[r2SCAN ΔSCF on r2SCAN+rVV10 geometries] clean Mo(110) surface, C atom (bonded to 2 H and C, and to 3 Mo of the surface) of intact adsorbed (2,4-dimethylpentadienyl)(ethylcyclopentadienyl)ruthenium, 0.89 nm⁻² coverage (remark: its lab check passed, but had no case like this; partly dissociated, with a bond stretched by over 18%): binding energy E_b of the carbon 1s level with respect to the Fermi energy after calibration to one experimental line = 284.37 eV
[HSE06 on r2SCAN geometries] amorphous form of InGaZnO4, O atom (neighbours Ga at 1.91 Å (which has 5 O), In at 2.06 Å (5 O), In at 2.12 Å (3 O); 3.34 Å from the defect) at an O vacancy holding one H (charge 0; as H on metal; the missing O was bonded to 2 In and 1 Zn; nearest metals In at 1.9 Å, In at 2.2 Å, Zn at 2.4 Å, Ga at 3.4 Å and Ga at 3.6 Å) (remark: a learned potential made the glass; it may ionize in a larger cell; this form is never the stable one in HSE06): integrated s spin density within the atom's PAW sphere = 0.010 electrons, spin-up minus spin-down p occupancy of the atom's PAW sphere = 0.039 electrons